| compound | system | method | remark | ground-state Bader charge of N [e] | Bader atomic charge q(N) in the core-hole final state, hole charge counted [e] |
|---|---|---|---|---|---|
| β-Si3N4(0001) with 6.0 NH2 and 6.0 NH per nm² | surface N atom (bonded to H and Si, and to W of the adsorbate; accepting an H bond from N, donating an H bond to N; level with the adsorbate-free surface's top heavy atom) beside the adsorbed product of the step N-H* + W(NtBu)2(NMe2)2 → N-W(NtBu)2(NMe2)* + HNMe2, coverage 0.67 per nm² | r²SCAN on r²SCAN+rVV10 geometries | the product may have lower forms | -1.73 | -1.45 |